Simulation summary

When a free-standing 1.1 nm thick (100) film of CoSi [P213] (20 atomic layers, both faces Co/Si-terminated and cut 1.32 Å above the next Co/Si layer, 300 K, current along the more conductive in-plane <100> axis) is calculated with RPBE on rescaled r2SCAN geometries (remark: not checked against measurements; functionals differ widely on its moments), the ballistic Landauer conductance per width is 4.04 G₀/nm, the area-normalized ballistic conductance is 0.281 ×10¹⁵ S/m², the ratio of ballistic conductance per cross-sectional area to that of the bulk is 3.73, the electrical conductivity normalized to the bulk value for the same constant relaxation time is 2.82 and the relative contribution of the majority spin channel to the total ballistic conductance is 50 %.
We ran r2SCAN on a free-standing 3.08 nm thick (10-10) film of MoP [P-6m2] (22 atomic layers, unlike faces with the top one P-terminated, 300 K, current along [1-210]) (remark: not checked against measurements) and found that its ballistic Landauer conductance per width is 20.8 G₀/nm, its area-normalized ballistic conductance is 0.524 ×10¹⁵ S/m², its ratio of ballistic conductance per cross-sectional area to that of the bulk is 0.874 and its electrical conductivity normalized to the bulk value for the same constant relaxation time is 0.724.
When a freestanding 1.82 nm thick membrane with (111) surface orientation, made of IrAl intermetallic [Pm-3m] (21 atomic planes, both outermost planes Al, [10-1] transport at 300 K) is calculated with RPBE on rescaled r2SCAN geometries (remark: not checked against measurements), the ballistic-limit G/W (chemical potential shift Δμ = -0.2 eV) is 11.7 G₀/nm, the ballistic-limit G/W (chemical potential shift Δμ = -0.1 eV) is 9.83 G₀/nm, the ballistic-limit G/W (chemical potential shift Δμ = +0.1 eV) is 7.49 G₀/nm and the ballistic-limit G/W (chemical potential shift Δμ = +0.2 eV) is 6.57 G₀/nm.
When a free-standing 0.76 nm thick (10-10) film of WC [P-6m2] (6 atomic layers, unlike faces with the top one C-terminated, 300 K, current along [1-210]) is calculated with PBEsol on rescaled r2SCAN geometries (remark: not checked against measurements; a lower magnetic state may have been missed; functionals differ widely on its moments), the ballistic-limit G/W (chemical potential shift Δμ = -0.2 eV) is 13.2 G₀/nm, the ballistic-limit G/W (chemical potential shift Δμ = -0.1 eV) is 12.9 G₀/nm, the ballistic-limit G/W (chemical potential shift Δμ = +0.1 eV) is 9.33 G₀/nm and the ballistic-limit G/W (chemical potential shift Δμ = +0.2 eV) is 7.80 G₀/nm.
We ran r2SCAN on a freestanding 1.95 nm thick membrane with (001) surface orientation, made of MoSi2 (molybdenum silicide) [I4/mmm] (slab of 15 atomic planes cleaved to leave Si 1.29 Å above the underlying Mo plane on each face, conduction along [110] at 300 K) (remark: not checked against measurements) and found that its ballistic-limit G/W (chemical potential shift Δμ = -0.2 eV) is 5.72 G₀/nm, its ballistic-limit G/W (chemical potential shift Δμ = -0.1 eV) is 4.86 G₀/nm, its ballistic-limit G/W (chemical potential shift Δμ = +0.1 eV) is 5.27 G₀/nm and its ballistic-limit G/W (chemical potential shift Δμ = +0.2 eV) is 6.03 G₀/nm.
When a freestanding 3.05 nm thick membrane with (10-10) surface orientation, made of Ru [P6_3/mmc] (thickness 26 atomic layers, two Ru-terminated surfaces, each cut 0.78 Å above the underlying layer, T = 300 K, I ∥ [0001]) is calculated with r2SCAN (remark: not checked against measurements; magnetic here, unlike the bulk, perhaps spuriously; functionals differ widely on its moments), the ballistic-limit G/W (chemical potential shift Δμ = -0.2 eV) is 49.8 G₀/nm, the ballistic-limit G/W (chemical potential shift Δμ = -0.1 eV) is 47.7 G₀/nm, the ballistic-limit G/W (chemical potential shift Δμ = +0.1 eV) is 45.1 G₀/nm and the ballistic-limit G/W (chemical potential shift Δμ = +0.2 eV) is 45.3 G₀/nm.
When a freestanding 1.1 nm thick membrane with (100) surface orientation, made of Mo [Im-3m] (thickness: 7 atomic layers, top-side adsorbate: ordered F at 10.1 atoms/nm², temperature: 300 K, transport direction: [001]) is calculated with r2SCAN (remark: not checked against measurements; its moments are unsure; a lower magnetic state may have been missed), the ballistic-limit G/W (chemical potential shift Δμ = -0.2 eV) is 11.6 G₀/nm, the ballistic-limit G/W (chemical potential shift Δμ = -0.1 eV) is 12.0 G₀/nm, the ballistic-limit G/W (chemical potential shift Δμ = +0.1 eV) is 13.7 G₀/nm and the ballistic-limit G/W (chemical potential shift Δμ = +0.2 eV) is 13.6 G₀/nm.
We ran PBEsol + non-self-consistent spin-orbit coupling on rescaled r2SCAN geometries on a freestanding 1.1 nm thick membrane with (11-20) surface orientation, made of Os [P6_3/mmc] (number of atomic layers: 8, T: 300 K, transport axis: [0001]) (remark: not checked against measurements; the relaxation wasn't fully converged; functionals differ widely on its moments) and found that its ballistic-limit G/W (chemical potential shift Δμ = -0.2 eV) is 10.9 G₀/nm, its ballistic-limit G/W (chemical potential shift Δμ = -0.1 eV) is 10.1 G₀/nm, its ballistic-limit G/W (chemical potential shift Δμ = +0.1 eV) is 10.4 G₀/nm and its ballistic-limit G/W (chemical potential shift Δμ = +0.2 eV) is 11.0 G₀/nm.
We ran PBEsol on rescaled r2SCAN geometries on a free-standing 1.76 nm thick (11-20) film of TaN [P-6m2] (12 atomic layers, 300 K, current along [1-100]) (remark: not checked against measurements) and found that its ballistic Landauer conductance per width is 3.41 G₀/nm, its area-normalized ballistic conductance is 0.151 ×10¹⁵ S/m², its ratio of ballistic conductance per cross-sectional area to that of the bulk is 3.25, its electrical conductivity normalized to the bulk value for the same constant relaxation time is 1.85 and its relative contribution of the majority spin channel to the total ballistic conductance is 66 %.
When a freestanding 1.13 nm thick membrane with (110) surface orientation, made of CuAl2 intermetallic [I4/mcm] (slab of 11 atomic planes cleaved to leave Al 0.77 Å above the underlying Cu plane on each face, conduction along [1-1-1] at 300 K) is calculated with RPBE on rescaled r2SCAN geometries (remark: not checked against measurements), the ballistic Landauer conductance per width is 12.9 G₀/nm, the area-normalized ballistic conductance is 0.869 ×10¹⁵ S/m², the ratio of ballistic conductance per cross-sectional area to that of the bulk is 0.895 and the electrical conductivity normalized to the bulk value for the same constant relaxation time is 0.789.
We ran PBEsol on rescaled r2SCAN geometries on a freestanding 0.72 nm thick membrane with (100) surface orientation, made of NiAl intermetallic [Pm-3m] (5 atomic layers, Al-terminated on both sides, ordered O adlayer of 6.1 atoms/nm² on the top surface, T = 300 K, transport along [011]) (remark: not checked against measurements) and found that its ballistic Landauer conductance per width is 8.64 G₀/nm, its area-normalized ballistic conductance is 0.936 ×10¹⁵ S/m², its ratio of ballistic conductance per cross-sectional area to that of the bulk is 0.907 and its electrical conductivity normalized to the bulk value for the same constant relaxation time is 0.678.
When a freestanding 0.78 nm thick membrane with (111) surface orientation, made of RuAl intermetallic [Pm-3m] (9 atomic layers, Al-terminated on both sides, ordered Cl adlayer of 6.5 atoms/nm² on the top surface, T = 300 K, transport along [10-1]) is calculated with RPBE on rescaled r2SCAN geometries (remark: not checked against measurements), the ballistic Landauer conductance per width is 6.28 G₀/nm, the area-normalized ballistic conductance is 0.620 ×10¹⁵ S/m², the ratio of ballistic conductance per cross-sectional area to that of the bulk is 0.467, the electrical conductivity normalized to the bulk value for the same constant relaxation time is 0.290 and the ballistic conductance normalized to the clean-film value in the same crystallographic direction is 1.23.
We ran PBEsol + non-self-consistent spin-orbit coupling on rescaled r2SCAN geometries on a freestanding 0.66 nm thick membrane with (100) surface orientation, made of TaP (tantalum phosphide) [I4_1md] (number of atomic layers: 4, T: 300 K, transport axis: [001]) (remark: not checked against measurements) and found that its ballistic-limit G/W (chemical potential shift Δμ = -0.2 eV) is 1.53 G₀/nm, its ballistic-limit G/W (chemical potential shift Δμ = -0.1 eV) is 1.25 G₀/nm, its ballistic-limit G/W (chemical potential shift Δμ = +0.1 eV) is 2.29 G₀/nm and its ballistic-limit G/W (chemical potential shift Δμ = +0.2 eV) is 2.68 G₀/nm.
When a freestanding 3.05 nm thick membrane with (110) surface orientation, made of Nb [Im-3m] (number of atomic layers: 13, T: 300 K, transport axis: [1-1-1]) is calculated with RPBE on rescaled r2SCAN geometries (remark: not checked against measurements), the ballistic Landauer conductance per width is 58.2 G₀/nm, the area-normalized ballistic conductance is 1.47 ×10¹⁵ S/m², the ratio of ballistic conductance per cross-sectional area to that of the bulk is 0.799 and the electrical conductivity normalized to the bulk value for the same constant relaxation time is 0.666.
When a freestanding 1.75 nm thick membrane with (110) surface orientation, made of Rh [Fm-3m] (number of atomic layers: 13, T: 300 K, transport axis: [001]) is calculated with RPBE on rescaled r2SCAN geometries (remark: not checked against measurements; functionals differ widely on its moments), the ballistic-limit G/W (chemical potential shift Δμ = -0.2 eV) is 29.3 G₀/nm, the ballistic-limit G/W (chemical potential shift Δμ = -0.1 eV) is 32.0 G₀/nm, the ballistic-limit G/W (chemical potential shift Δμ = +0.1 eV) is 35.3 G₀/nm and the ballistic-limit G/W (chemical potential shift Δμ = +0.2 eV) is 39.9 G₀/nm.
When a freestanding 1.93 nm thick membrane with (001) surface orientation, made of Al3Ti intermetallic [I4/mmm] (D022 structure, 9 atomic layers, both faces Al-terminated, 300 K, current along [010]) is calculated with RPBE on rescaled r2SCAN geometries (remark: not checked against measurements), the ballistic Landauer conductance per width is 8.92 G₀/nm, the area-normalized ballistic conductance is 0.354 ×10¹⁵ S/m², the ratio of ballistic conductance per cross-sectional area to that of the bulk is 0.661 and the electrical conductivity normalized to the bulk value for the same constant relaxation time is 0.521.